Simulation summary

Calculations on Ti2CrPt (space group Ama2) with r2SCAN+rVV10 (remark: not the ground state; doubtful) yield a ΔEf of -0.54 eV per atom.
With DFT-LDA, we obtain for Ga5B3N7P (space group P3m1) (remark: doubtful: it includes the strain energy of another functional's geometry) a ΔEf of -0.58 eV per atom.
Calculations on rubidium lithium tin fluoride (RbLiSnF6) (space group P312) with r2SCAN meta-GGA yield a ΔEf of -2.98 eV per atom.
Calculations on Li4ZnP2 (space group R-3m) with DFT (PBEsol) yield a ΔEf of -0.55 eV per atom.
With r2SCAN+rVV10, we obtain for tin platinum sulfide (SnPtS4) (space group C2/m) a ΔEf of -0.57 eV per atom.
Calculations on hafnium zirconium platinum antimonide (HfZr2Pt4Sb4) (space group I-42m) with WC (remark: doubtful: it includes the strain energy of another functional's geometry) yield a ΔEf of -0.88 eV per atom.
With r2SCAN meta-GGA, we obtain for CaMgGa4 (space group P6/mmm) a ΔEf of -0.34 eV per atom.
Calculations on indium copper vanadium sulfide (In2CuVS4) (space group Amm2) with HSE06 hybrid DFT (remark: doubtful: it includes the strain energy of another functional's geometry) yield a ΔEf of -0.57 eV per atom.
Calculations on CdGaSbSe (space group R3m) with RPA@r2SCAN yield a ΔEf of -0.47 eV per atom.
With RPA@r2SCAN, we obtain for GeZrO3 (space group Pm-3m) a ΔEf of -2.12 eV per atom.
Calculations on Sc3Cu2Li (space group P4/mmm) with DFT (PBEsol) yield a ΔEf of -0.12 eV per atom.
Calculations on tungsten vanadium tin sulfide (W2VSnS8) (space group Imm2) with r2SCAN+D3(BJ) yield a ΔEf of -0.75 eV per atom.
Calculations on zirconium tantalum carbide (Zr4TaC4) (space group I4/m) with PET-OMAD-S (machine-learned potential) yield a ΔEf of -0.86 eV per atom.
Calculations on gold copper sulfide (AuCuS) (space group Cmcm) with mBEEF (remark: doubtful: it includes the strain energy of another functional's geometry) yield a ΔEf of -0.11 eV per atom.
With DFT (PBEsol), we obtain for intermetallic La4MgIn3 (space group R-3m) a ΔEf of -0.43 eV per atom.
With DFT-LDA, we obtain for Cr4TlGa (space group P4/nmm) (remark: doubtful: it includes the strain energy of another functional's geometry) a ΔEf of 0.38 eV per atom.
With rSCAN, we obtain for intermetallic PtLi8 (space group I4/mmm) (remark: doubtful: it includes the strain energy of another functional's geometry) a ΔEf of -0.18 eV per atom.
With HSE06 hybrid DFT, we obtain for manganese rhodium cobalt germanide (MnRhCoGe) (space group F-43m) a ΔEf of -0.57 eV per atom.
With PET-OMat-S (machine-learned potential), we obtain for AlGaSnBi2 (space group P42/mmc) a ΔEf of 0.15 eV per atom.
Calculations on Sn2ZrSe5Te (space group P3m1) with MACE-MPA-0 (machine-learned potential) (remark: doubtful: it includes the strain energy of another functional's geometry) yield a ΔEf of -0.63 eV per atom.
Calculations on LaAu3Al2 (space group P6/mmm) with r2SCAN meta-GGA yield a ΔEf of -0.65 eV per atom.
With revTPSS, we obtain for Na2LiWO3Cl3 (space group R3) (remark: doubtful: it includes the strain energy of another functional's geometry) a ΔEf of -1.77 eV per atom.
Calculations on AsSb2Te4 (space group R-3m) with TM (remark: doubtful: it includes the strain energy of another functional's geometry) yield a ΔEf of -0.02 eV per atom.
Calculations on intermetallic Pd2NiSn (space group P4/mmm) with DFT-LDA yield a ΔEf of -0.36 eV per atom.
Calculations on C10H18Br2N4Te2Sn (space group P-1) with PET-MAD-S 1.6+D3(BJ) (machine-learned potential) yield a ΔEf of -0.14 eV per atom.
With r2SCAN meta-GGA, we obtain for K2BaPb2Te4 (space group C2/m) (remark: doubtful: it includes the strain energy of another functional's geometry) a ΔEf of -1.06 eV per atom.
Calculations on CsNiF3 (space group Pm-3m) with DFT-LDA (remark: not the ground state; doubtful: it includes the strain energy of another functional's geometry) yield a ΔEf of -2.34 eV per atom.
With DFT (PBEsol), we obtain for titanium chromium silicide (Ti3CrSi4) (space group R-3m) a ΔEf of -0.45 eV per atom.
With PET-OMAD-S (machine-learned potential), we obtain for zirconium titanium nitride (ZrTi2N) (space group Cmmm) a ΔEf of -1.09 eV per atom.
With MACE-MPA-0 (machine-learned potential), we obtain for Mn6ZnGe (space group P-6m2) a ΔEf of -0.01 eV per atom.
With PBEsol+D3(BJ), we obtain for calcium gold arsenide (CaAuAs) (space group P-62m) a ΔEf of -0.90 eV per atom.
With mBEEF, we obtain for intermetallic LaZn4Ga2 (space group Cmmm) (remark: doubtful: it includes the strain energy of another functional's geometry) a ΔEf of -0.38 eV per atom.